Simulation summary

Within PBEsol, Sb substituting for Se (site 3 of 8) in HgZn7Se8 (Pm) (1 in 16) (remark: doubtful) is found to have a total magnetization of the cell of 0.333 Bohr magnetons and a max. atomic spin moment ms of 0.067 Bohr magnetons.
Within TM, a neutral Ta-site vacancy (VTa) (site 1 of 2) in tetragonal Ta5NbRh2 (P-4m2) (32-atom cell) is found to have a D(E) averaged from about 0.4 eV below to about 0.4 eV above EF of 0.763 states/eV per atom.
Ga on the Ge site (GaGe) in monoclinic cobalt metagermanate (C2/c) (1 in 8) was studied in r2SCAN, where its a-axis lattice constant equals 9.621 angstrom, its unit cell dimension b equals 8.969 angstrom, its cell length c equals 5.153 angstrom, its mean dopant–neighbour distance over the 4 closest atoms equals 1.846 angstrom and its volumetric strain based on volume per atom equals -0.785 %.
Mn on the Fe site (MnFe) in tetragonal FeCo3Ga2 (P4/mmm) (1 in 4) was studied in PBEsol, where its a-axis lattice constant equals 2.844 angstrom, its cell length c equals 8.417 angstrom, its mean dopant–neighbour distance over the 8 closest atoms equals 2.436 angstrom and its volumetric strain based on volume per atom equals 0.070 %.
A 2D sheet of trigonal TaSeTe (P3m1) (1 layer) was studied in rev-vdW-DF2 (remark: doubtful: it includes the strain energy of another functional's geometry), where its ΔHf equals -0.4 eV/atom.
Within r2SCAN0, a neutral Ba self-interstitial (Ba_{i}) in tetragonal Ba4SrAu2O8 (I4/mmm) (30-atom cell) is found to have a calculated energy gap between occupied and unoccupied states of 2.005 eV, a total magnetization of the cell of 2 Bohr magnetons and a max. atomic spin moment ms of 0.493 Bohr magnetons.
Within r2SCAN, monoclinic MgCdHgTe3 (Cm) is found to have an average volume per atom of 35 Å³/atom.
A slab model of the (110) surface of La2AuGe (about 10 Å thick (on the ordered crystal's own axes), with Lu for the outermost La) was studied in HSEsol, where its WF equals 3.7 eV.
Within SOGGA, Au substituting for Co in Ru6CoAg (P4/mmm) (1 in 4) is found to have a D(E) averaged from about 0.4 eV below to about 0.4 eV above EF of 1.362 states/eV per atom.
A neutral S-site vacancy (VS) (next to 2 Cu and 1 S) in triclinic AgCuS6 (P-1) (32-atom cell) was studied in r2SCAN+D3(BJ), where its D(E) averaged from about 0.4 eV below to about 0.4 eV above EF equals 0.312 states/eV per atom.
Within MACE-MPA-0+D3(BJ) (machine-learned potential), a neutral Hf antisite on the Ti site (HfTi) (site 2 of 2) in orthorhombic HfTi3O8 (C222) (36-atom cell, from the pure elements) is found to have an E_f of -1.4 eV.
SnV2S6 (C2/m) was studied in r2SCAN+D3(BJ), where its density ρ equals 3.875 g/cm³, its ⟨dNN⟩ equals 2.383 angstrom, its a-axis lattice constant equals 11.78 angstrom, its unit cell dimension b equals 3.390 angstrom, its cell length c equals 9.892 angstrom and its lattice parameter β (conventional cell) equals 116.4 deg.
A (110) film of TiFe2Rh (about 8 Å thick, with Os for the outermost Fe) was studied in PBEsol+SOC, where its WF equals 4.6 eV.
Within HSE06, Pt substituting for Ir (11-fold site) in Mg2Ta2Ir3 (R-3m) (1 in 12) is found to have a D(E) averaged from about 0.4 eV below to about 0.4 eV above EF of 0.249 states/eV per atom.
Cr on a lattice site (CrGe) (site 1 of 2) in tetragonal germanium (P43212) (1 in 48) was studied in LDA (remark: doubtful: the run may have ended in a false, metastable or unconverged electronic or spin state), where its total magnetization of the cell equals 0.000 Bohr magnetons and its max. atomic spin moment ms equals 0.000 Bohr magnetons.
Mg substituting for Mn in MnPd2Au (P4/mmm) (12.5% Mg) was studied in PBEsol, where its D(E) averaged from about 0.4 eV below to about 0.4 eV above EF equals 0.511 states/eV per atom, its electron spin polarization in an energy window around EF equals 14.47 %, its total magnetization of the cell equals 30.01 Bohr magnetons and its max. atomic spin moment ms equals 3.982 Bohr magnetons.
The (0001) face of rhombohedral Sc4Ir3 (R-3m) (21.9 Å film) was studied in mBEEF, where its WF equals 2.9 eV.
Re substituting for Ti (site 1 of 2) in TiAl3 (I4/mmm) (25% Re) was studied in LDA (VWN), where its D(E) averaged from about 0.4 eV below to about 0.4 eV above EF equals 0.466 states/eV per atom.
Within PBEsol, K2PtSb2 (Cmcm) is found to have a bulk elastic modulus of 19 GPa.
Within PBEsol+U, tetragonal U2O2Te (I4/mmm) is found to have a net magnetization of 1.2 μ_B/atom.
Within SCAN+rVV10, the (11-20) surface of AlBN2 (R3m) (4.3 Å film) (remark: doubtful: it includes the strain energy of another functional's geometry) is found to have a surface energy σ of 2.0 J m-2.
The (10-10) face of hexagonal W2Fe3Si (P63/mmc) (12.2 Å film) was studied in HSE06, where its D(E) averaged from about 0.2 eV below to about 0.2 eV above EF equals 0.274 states/eV per atom, its electron spin polarization in an energy window around EF equals -3.59 % and its max. atomic spin moment ms equals 3.272 Bohr magnetons.
Within PET-OMAD-S (machine-learned potential), monoclinic HfTa3Pt4Si4 (Pm) is found to have a transverse elastic wave velocity in the polycrystal of 2.283 km s⁻¹ and a Debye temperature derived from elastic moduli of 308.7 K.
Within r2SCAN, a neutral Ta antisite on the W site (TaW) in monoclinic Zr2TaWC4 (P2/m) (32-atom cell) is found to have a D(E) averaged from about 0.4 eV below to about 0.4 eV above EF of 0.279 states/eV per atom.